{"compound": "Au1 C2 Si1 Ta4", "space_group": "No. 187", "method": "PET-MAD-S 1.6 (machine-learned potential)", "E_f [eV atom⁻¹]": -0.57}
{"compound": "Cd1 Mg4 S5", "space_group": "No. 119", "method": "DFT (LDA)", "E_f [eV atom⁻¹]": -1.28}